RbScO2 (P63/mmc) (+1% uniaxial strain along [1-100]) was studied in PET-OMAD-S (machine-learned potential), where its lowest optical phonon frequency at Γ (imaginary shown as negative) equals 66.92 cm^-1. Within PET-OMat-S (machine-learned potential), RuCu₂Al₃ (P4/mmm, tetragonal) (remark: without LO-TO splitting) is found to have a highest optical phonon frequency at Γ of 387 cm^-1. Within r2SCAN-L, TaNbO2Br4I2 (Cm) (remark: doubtful: it includes the strain energy of another functional's geometry) is found to have an alloy formation enthalpy from the C2/m parent compounds NbOBr₂I and TaOBr₂I of -0.118 meV per atom. Within HSE06, orthorhombic SnS (Pnma, orthorhombic) (-1.5% strain applied along the [010] axis) is found to have a longest S bond length in the first coordination shell of 2.631 angstrom and an average Poisson strain of 0.780 %. Ti₃Se₂ (I4/mmm, tetragonal) was studied in rVV10, where its average DOS within approximately ±0.2 eV of the Fermi level equals 0.518 states/eV per atom, its G_H equals 37.62 GPa, its Young's modulus E in the Hill approximation equals 92.85 GPa, its single-crystal elastic constant C11 equals 179.5 GPa, its single-crystal elastic constant C12 equals 76.22 GPa and its single-crystal elastic constant C13 equals 16.48 GPa. SrCuZn (P4/nmm, tetragonal) was studied in LDA, where its average DOS within approximately ±0.2 eV of the Fermi level equals 0.572 states/eV per atom. ZrPdGe (P6₃mc, hexagonal) was studied in r²SCAN, where its average DOS within approximately ±0.2 eV of the Fermi level equals 0.268 states/eV per atom, its intraband plasma frequency ω_p (isotropic average) equals 2.072 eV, its intraband plasma energy for polarisation parallel to the basal plane equals 2.242 eV, its c-axis unscreened plasma energy equals 1.679 eV, its ρ_0λ averaged over transport directions equals 45.01 10⁻¹⁶ Ω m² and its in-plane ρ_0 × λ (⊥ c) equals 46.07 10⁻¹⁶ Ω m². BaNa2Y (P4/mmm) (on the lattice of BaCa2Y) was studied in HSE06, where its lowest optical phonon frequency at Γ (imaginary shown as negative) equals 40.39 cm^-1. Within r2SCAN+SOC, LaYRu₂Si₂ (P4mm, tetragonal) is found to have a theoretical E_gap of 0.00 eV. Within r2SCAN+SOC, Sr2OsGa (R3m) (remark: doubtful) is found to have an average electron speed at the Fermi level of 3.585 10⁵ m/s. Within LDA, Sr8CoIrAu2 (I4/mmm) is found to have an average DOS within approximately ±0.4 eV of the Fermi level of 0.836 states/eV per atom. Within BEEF-vdW, Pd₂PtSe₆ (R3̄, rhombohedral) is found to have an E_f of -0.26 eV atom⁻¹. Within LDA, ScCdAlO4 (R3m) is found to have an average volume per atom of 11.4 Å^3/atom. Within PBEsol, CaLaRu2Sn2 (P4mm) (+4.5% biaxial strain in the (001) plane, other dimensions held) (remark: without LO-TO splitting) is found to have a highest optical phonon frequency at Γ of 183 cm^-1. Within HSEsol, V₄Cr (I4/m, tetragonal) is found to have a theoretical E_gap of 0.00 eV. Within PBEsol, Zr4AgGa (I422) (-2.4% uniaxial strain along [100]) (remark: without LO-TO splitting) is found to have a highest optical phonon frequency at Γ of 259 cm^-1.